Simulation summary

formula, system, theory, remark, adsorption energy prior to reaction (negative values indicate binding) [eV]
α-cristobalite SiO2(101) with 4.9 single silanols per nm², "reaction Mg-O-H* + Sn(NMe2)4 → Mg-O-Sn(NMe2)3* + HNMe2 (next cycle's ligand exchange; following O-H* + MgCp2 → O-Mg(C5H5)* + CpH and then O-Mg(C5H5)* + H2O → O-Mg(OH)* + CpH; the grafted Mg is bonded to two O and one OH of the surface), 1.63 nm² cell", r2SCAN+rVV10, not checked against measurements; includes a rearrangement of the surface; the reference surface relaxed to a lower form; the starting fragment isn't quite the equation's, -2.13